First-principles data

hexagonal TaNbS4 (P-6m2, no. 187), 3 + 3 superlattice by r²SCAN+D3(BJ) -> density 5.795 g/cm³, mean distance to the nearest neighbour 2.469 Å, lattice constant a 3.326 Å, lattice constant c 36.09 Å, mean distance from Ta to its 6 nearest neighbours 2.468 Å, mean distance from Nb to its 6 nearest neighbours 2.470 Å
MnFeCo2Si2 (P21/c), 2 + 2 superlattice by DFT (PBEsol) -> density 7.047 g/cm³, mean distance to the nearest neighbour 2.285 Å, lattice constant a 7.170 Å, lattice constant b 6.757 Å, lattice constant c 5.542 Å, β of the conventional cell 90.16 °
HfTiW4N2 (P4mm), 1 + 1 superlattice by r2SCAN meta-GGA -> density 15.29 g/cm³, mean distance to the nearest neighbour 2.280 Å, lattice constant a 3.144 Å, lattice constant c 10.87 Å, mean distance from Hf to its 5 nearest neighbours 2.227 Å, mean distance from Ti to its 5 nearest neighbours 2.222 Å
NbSe2 (P63mc) by r²SCAN+D3(BJ) -> density 6.296 g/cm³, mean distance to the nearest neighbour 2.597 Å, lattice constant a 3.476 Å, lattice constant c 12.65 Å, mean distance from Se to its 3 nearest neighbours 2.598 Å; vs experiment: NbSe2 (hexagonal, P63/mmc): density = 6.3 g/cm³ (298 K)
monoclinic Ti2TaNbBi2 (P21/m, no. 11), 2 + 2 superlattice by r2SCAN meta-GGA -> density 11.06 g/cm³, mean distance to the nearest neighbour 2.899 Å, lattice constant a 7.219 Å, lattice constant b 3.611 Å, lattice constant c 9.072 Å, β of the conventional cell 90.01 °
trigonal FeNi2 (P-3m1, no. 164) by DFT (PBEsol) -> density 9.026 g/cm³, mean distance to the nearest neighbour 2.464 Å, lattice constant a 2.464 Å, lattice constant c 6.061 Å, mean distance from Fe to its 12 nearest neighbours 2.465 Å; vs experiment: FeNi2 (awaruite, Pm-3m): density = 8.1 g/cm³ (natural mineral, specific gravity, minor Co, S and SiO2)
Ba2SnPbO6 (P4/mmm), 2 + 2 superlattice by r2SCAN meta-GGA -> density 7.740 g/cm³, mean distance to the nearest neighbour 2.260 Å, lattice constant a 4.211 Å, lattice constant c 16.86 Å, mean distance from Sn to its 6 nearest neighbours 2.083 Å, mean distance from Pb to its 6 nearest neighbours 2.129 Å
CoSi (C2/m) by r2SCAN meta-GGA -> density 6.269 g/cm³, mean distance to the nearest neighbour 2.307 Å, lattice constant a 10.87 Å, lattice constant b 3.634 Å, lattice constant c 4.764 Å, β of the conventional cell 101.6 °; vs experiment: CoSi (cubic, P213): density = 6.6 g/cm³
monoclinic TaWAs2 (P21/c, no. 14), 2 + 2 superlattice by r2SCAN meta-GGA -> density 12.48 g/cm³, mean distance to the nearest neighbour 2.556 Å, lattice constant a 6.996 Å, lattice constant b 6.317 Å, lattice constant c 6.200 Å, β of the conventional cell 90.19 °
wurtzite magnesium oxide by HSE06 hybrid DFT -> density 2.838 g/cm³, mean distance to the nearest neighbour 1.971 Å, lattice constant a 3.285 Å, lattice constant c 5.047 Å, mean distance from Mg to its 4 nearest neighbours 1.975 Å; vs experiment: MgO (periclase, cubic, Fm-3m): density = 3.6 g/cm³
monoclinic IrRhGe2 (P21/c, no. 14), 2 + 2 superlattice by r2SCAN meta-GGA -> density 11.93 g/cm³, mean distance to the nearest neighbour 2.479 Å, lattice constant a 6.833 Å, lattice constant b 6.371 Å, lattice constant c 5.632 Å, β of the conventional cell 90.02 °
rhombohedral Y5B (R-3m, no. 166) by r2SCAN meta-GGA -> density 4.295 g/cm³, mean distance to the nearest neighbour 3.100 Å, lattice constant a 3.637 Å, lattice constant c 46.10 Å, mean distance from B to its 6 nearest neighbours 2.607 Å
Co2Cu2NiAg (Cm), 2 + 2 superlattice by DFT (PBEsol) -> density 9.671 g/cm³, mean distance to the nearest neighbour 2.444 Å, lattice constant a 10.75 Å, lattice constant b 3.600 Å, lattice constant c 7.300 Å, β of the conventional cell 90.28 °
trigonal MgZnPd6Cu4 (P-3m1, no. 164), 2 + 2 superlattice by r2SCAN meta-GGA -> density 9.950 g/cm³, mean distance to the nearest neighbour 2.581 Å, lattice constant a 4.260 Å, lattice constant c 20.87 Å, mean distance from Mg to its 8 nearest neighbours 2.625 Å, mean distance from Zn to its 8 nearest neighbours 2.597 Å
tetragonal Hf2Pd2Ni2ZnGa (P-4m2, no. 115), 1 + 1 superlattice by r2SCAN meta-GGA -> density 11.46 g/cm³, mean distance to the nearest neighbour 2.682 Å, mean distance from Ga to its 8 nearest neighbours 2.682 Å, mean distance from Zn to its 8 nearest neighbours 2.688 Å
Rb2Pt3Se2S2 (Cmmm), 2 + 2 superlattice by r2SCAN meta-GGA -> density 6.777 g/cm³, mean distance to the nearest neighbour 2.690 Å, lattice constant a 6.496 Å, lattice constant b 11.13 Å, lattice constant c 13.27 Å, mean distance from S to its 3 nearest neighbours 2.369 Å
orthorhombic RhSnPb (Cmce, no. 64), 1 + 1 superlattice by r2SCAN meta-GGA -> density 10.79 g/cm³, mean distance to the nearest neighbour 2.802 Å, lattice constant a 12.79 Å, lattice constant b 6.425 Å, lattice constant c 6.426 Å, mean distance from Sn to its 4 nearest neighbours 2.780 Å
Ga2AsP (Pmc21), 1 + 1 superlattice by HSE06 hybrid DFT -> density 4.710 g/cm³, mean distance to the nearest neighbour 2.389 Å, lattice constant a 3.930 Å, lattice constant b 6.803 Å, lattice constant c 6.470 Å, mean distance from P to its 4 nearest neighbours 2.377 Å
tetragonal Ag8InSbBi2 (P-4m2, no. 115), 1 + 1 superlattice by r2SCAN meta-GGA -> density 9.979 g/cm³, mean distance to the nearest neighbour 2.943 Å, lattice constant a 5.582 Å, lattice constant c 8.103 Å, mean distance from Sb to its 16 nearest neighbours 3.347 Å, mean distance from In to its 16 nearest neighbours 3.330 Å
rhombohedral Sc4Te2SeS (R3m, no. 160), 1 + 1 superlattice by r2SCAN meta-GGA -> density 5.158 g/cm³, mean distance to the nearest neighbour 2.723 Å, lattice constant a 3.857 Å, lattice constant c 40.95 Å, mean distance from S to its 6 nearest neighbours 2.613 Å, mean distance from Se to its 6 nearest neighbours 2.699 Å
Zn2InGaP2O2 (Pm), 1 + 1 superlattice by r2SCAN meta-GGA -> density 5.079 g/cm³, mean distance to the nearest neighbour 2.139 Å, lattice constant a 5.862 Å, lattice constant b 3.762 Å, lattice constant c 6.067 Å, β of the conventional cell 90.79 °
tetragonal Zr8Cu2AsP (P4/m, no. 83), 2 + 2 superlattice by r2SCAN meta-GGA -> density 6.936 g/cm³, mean distance to the nearest neighbour 2.757 Å, lattice constant a 6.522 Å, lattice constant c 10.84 Å, mean distance from P to its 10 nearest neighbours 2.765 Å, mean distance from As to its 10 nearest neighbours 2.810 Å
rhombohedral GaBiAl2O6 (R3, no. 146), 1 + 1 superlattice by HSE06 hybrid DFT -> density 7.020 g/cm³, mean distance to the nearest neighbour 1.934 Å, lattice constant a 5.127 Å, lattice constant c 13.36 Å, mean distance from Bi to its 6 nearest neighbours 2.366 Å, mean distance from Ga to its 6 nearest neighbours 2.033 Å
orthorhombic Ti2Co2SiGe (Pmc21, no. 26), 4 + 4 superlattice by r2SCAN meta-GGA -> density 6.601 g/cm³, mean distance to the nearest neighbour 2.405 Å, lattice constant a 3.731 Å, lattice constant b 13.79 Å, lattice constant c 6.147 Å, mean distance from Si to its 9 nearest neighbours 2.476 Å